At the r²SCAN+rVV10 level, the reaction Si-N + HCl → Si-Cl + H-N of one molecule with one Si-N bond in hydrogenated a-SiCN containing 39 atom % H (Si36N22C28H54 supercell) (at one 1.77 Å bond picked as typical, with the attacked Si bonded to 3 N and 1 C, and the leaving N to 3 Si at angles of 118° and 122° to the bond) (remark: this method missed its lab check on reaction energies; the glass is a bond-switching model) shows a G(products) − G(reactants) at 25 °C with each gas at 1 bar of -0.19 eV, a G(products) − G(reactants) at 400 °C with each gas at 1 bar of 0.40 eV and a G(products) − G(reactants) at 900 °C with each gas at 1 bar of 1.16 eV.
At the r²SCAN+rVV10 level, the reaction Si-N + NH3 → Si-NH2 + H-N of one molecule with one Si-N bond in Si44N62H26 supercell representing amorphous SiN:H with 20 at% H (at one 1.79 Å bond picked for a low transition state and for a low product, with the attacked Si bonded to 1 H and 3 N, and the leaving N to 1 H and 2 Si at angles of 109° and 136° to the bond) (remark: this method missed its lab check on reaction energies; the glass is a bond-switching model; includes a lasting rearrangement of the glass) shows a G(products) − G(reactants) at 25 °C with each gas at 1 bar of -0.47 eV, a G(products) − G(reactants) at 400 °C with each gas at 1 bar of 0.12 eV and a G(products) − G(reactants) at 900 °C with each gas at 1 bar of 0.87 eV.